DFT results

[PET-MAD-S 1.6 (machine-learned potential)] ordered PdSe0.5Te0.5 [P-6m2], (0001) plane strained biaxially by +2%, remaining dimensions unchanged (remark: without LO-TO splitting): ω_max(Γ) = 161 cm^-1
[PET-OMat-S (machine-learned potential)] Ta2NbC3 [P-62c]: formation energy per atom = -0.2 eV per atom
[GGA-PBEsol] PbSi7C8 [P3m1]: volume per atom = 11 Å^3/atom
[r2SCAN+rVV10] ordered Sn0.625Ge0.375O [Imm2], biaxially strained by +1.5% in the (001) plane: maximum distance from Ge to its first-shell neighbors = 2.076 Å, relative change in the (001) interplanar spacing = -1.036 %